Simulation summary

1. Sn2Nb2O7 (C2/m), (001) surface, ending in half a plane of Sn over O: r2SCAN surface energy 0.22 J/m2
2. BaZn₂ (No. 15), (001)-oriented surface, Zn termination above Ba: r2SCAN surface energy 0.64 J/m2
3. PrCuPb (No. 194), (0001)-oriented surface, a half-occupied layer of Pr termination above CuPb: r2SCAN surface energy 1.13 J/m2
4. ZnMnCrS₄ (No. 74), (101)-oriented surface, a half-occupied layer of Mn termination above Zn: r2SCAN surface energy 0.63 J/m2
5. ScAlGe (Cmcm), (010) surface, ending in Sc over Ge: r2SCAN surface energy 1.34 J/m2
6. Ba2MnV2O8(OH) (P21/m), (10-1) surface, ending in BaO2 over 2 V: r²SCAN+U surface energy 0.83 J/m2
7. ordered Mg₀.₅Zn₀.₅Te (No. 122), (110)-oriented surface, Te termination above MgZn: r²SCAN+rVV10 surface energy 0.45 J/m2
8. ScTiN₂ (No. 166), (0001)-oriented surface, a half-occupied layer of Sc termination above N: r2SCAN surface energy 3.15 J/m2
9. Ni₃Pt₄Sn (No. 139), (114)-oriented surface, Ni₃Pt₄Sn termination above Ni₃Pt₄Sn: r2SCAN surface energy 1.52 J/m2
10. BaSrZn3 (Cmcm), (0121) surface, ending in Ba over 2 Zn (out of Sr2Zn6), Ba, half a plane of Sr2Zn6, Ba, Sr2Zn4 (out of Sr2Zn6) and Ba: r²SCAN+rVV10 surface energy 0.66 J/m2
11. Ba₂InSn (No. 11), (10-1)-oriented surface, 2 Ba termination above InSn: r2SCAN surface energy 0.30 J/m2
12. YAlC (No. 63), (010)-oriented surface, Al termination above YC: r²SCAN+rVV10 surface energy 1.82 J/m2
13. SrPd₂Bi₂ (No. 129), (100)-oriented surface, SrPd₂Bi₂ termination above SrPd₂Bi₂: r²SCAN+rVV10 surface energy 0.80 J/m2
14. C₁₂H₈Cl₂CoN₄S₂ (No. 2), (001)-oriented surface, Cl termination above Cl, H and C: r²SCAN+rVV10 surface energy 0.13 J/m2
15. monoclinic YO(OH), (100)-oriented surface, H termination above 2 O: r2SCAN surface energy 0.71 J/m2
16. Y2WO6 (P2/c), (001) surface, ending in half a plane of Y over 2 O: r2SCAN surface energy 1.20 J/m2